First-principles data

Compound, Space group, Functional, Remark, Enthalpy of mixing ΔH_mix from the Imma end members MgScMoO4 and MgScWO4 [meV per atom]
monoclinic Mg2Sc2MoWO8, "C2/m, no. 12", r2SCAN+D3(BJ), not the ground state; doubtful: the cell and its end members may not have kept one structure, -70.42